Computed values

compound; system; functional; remark; Bader atomic charge of the Cu atom taking part in the reaction, at the transition state [e]; Bader atomic charge of the C atom taking part in the reaction, at the transition state [e]; Bader atomic charge of the H atom taking part in the reaction, at the transition state [e]
clean Cu(111); "reaction HfCp(NMe2)3 → C11H22HfN3* + H* (by C-H scission; HfCp(NMe2)3 = (cyclopentadienyl)tris(dimethylamido)hafnium) at a full inhibitor layer of 2,2,6,6-tetramethyl-3,5-heptanedione (enol) (bound by Hthd → C11H19O2* + ½ H2; 1.3 per nm²), less one molecule per cell,, 1.48 nm² cell"; r2SCAN+rVV10; the inhibitors move aside, over an unknown barrier; 0.06; 0.60; -0.26